Calculated properties

| Formula | Case | Functional | Change in NH2 height from 0 to 6.89 fs [Å] | Change in NH2 height from 0 to 14.95 fs [Å] | Change in NH2 height from 0 to 25.42 fs [Å] | Change in NH2 height from 0 to 38.92 fs [Å] | Change in NH2 height from 0 to 55.42 fs [Å] | Change in NH2 height from 0 to 73.42 fs [Å] |
|---|---|---|---|---|---|---|---|---|
| AlN(10-10), with one NH2 on each top Al and one H on each top N | recoil ejection of NH2 from the surface, kick along the outward normal to the group NH2 as a whole, which has 1 N-Al bond to the surface and whose N lies 0.77 Å below the highest atom, 0.93 nm² cell at 0 K, one trajectory after a recoil of 5.448 eV | r²SCAN molecular dynamics | 0.53 | 1.04 | 1.55 | 2.04 | 2.53 | 3.01 |